DFT results

We ran r²SCAN on CoIr3Sb4Te4 (R3) (-1.2% biaxial strain in the (0001) plane) (remark: without LO-TO splitting) and found that its highest-frequency Γ mode without LO–TO splitting is 241 cm-1.

We ran r²SCAN on β-Cu₃Ti (-3% [010] uniaxial strain, lateral dimensions fixed) and found that its lowest zone-centre optic mode frequency (negative when imaginary) is 117.3 cm-1.

We ran r²SCAN on SnInAg₂Sb₂ (R3m, rhombohedral) (-1.5% strain applied along the [0001] axis) and found that its lowest zone-centre optic mode frequency (negative when imaginary) is 33.11 cm-1.

When BaCa2F6 (Immm) is calculated with r²SCAN+rVV10, the calculated band-gap energy is 7.46 eV.

When MnN (I4/mmm, tetragonal) is calculated with LDA, the total magnetic moment per atom is 0.00 μ_B/atom.

When W₆TiTa (P4/mmm, tetragonal) is calculated with LDA (remark: doubtful), the mean density of states in a window of roughly ±0.2 eV centred on EF is 0.547 states/eV per atom.

We ran GGA-PBEsol on Pb₂SeS₃ (Pm, monoclinic) and found that its V/N is 27.1 Å³/atom.

When Cu₂YLaO₄ (P3̄m1, trigonal) is calculated with AM05, the enthalpy of formation is -2.27 eV atom⁻¹.